According to harmonic transition-state theory on RPBE//rev-vdW-DF2, the reaction RuCp2* + O* → Ru(cyclo[CCHCHCHCH])(Cp)* + OH* on Ru(0001) precovered with 5.0 O per nm² (lateral cell area: 1.59 nm²) (remark: only an estimate, as no saddle converged; may be too fast, as any rise to the separated fragments isn't counted) has a log10 of the forward rate coefficient in s⁻¹ per surface site at 200 °C, for unit coverages of the reactants of 1.4, a log10 of the forward rate coefficient in s⁻¹ per surface site at 300 °C, for unit coverages of the reactants of 3.4 and a log10 of the forward rate coefficient in s⁻¹ per surface site at 400 °C, for unit coverages of the reactants of 4.7.

According to harmonic transition-state theory on RPBE//rev-vdW-DF2, SiCl4* → SiCl3* + Cl* on Mo(321) (remark: further bonds break past the saddle; the reactant is unbound in this method, so this means little) has a log10 k_fwd (s⁻¹) at 200 °C of 11.8, a log10 k_fwd (s⁻¹) at 300 °C of 12.0 and a log10 k_fwd (s⁻¹) at 400 °C of 12.2.